First-principles data

With r²SCAN, we obtain for an In atom (bonded to 5 O; 2.58 Å from the defect) at interstitial H (charge +1; as a hydroxyl; nearest metals In at 2.6 Å, In at 2.6 Å, In at 2.7 Å, Ga at 2.8 Å and Ga at 2.8 Å) in reduced-density amorphous InGaZnO$_{4}$ (ρ = 5.53 g cm⁻³) (remark: such values missed their lab check, which had only other elements; a learned potential made the glass; includes a lasting rearrangement of the glass) a nuclear quadrupole interaction constant C_Q(¹¹⁵In) of 323 MHz and a quadrupolar asymmetry of 0.11.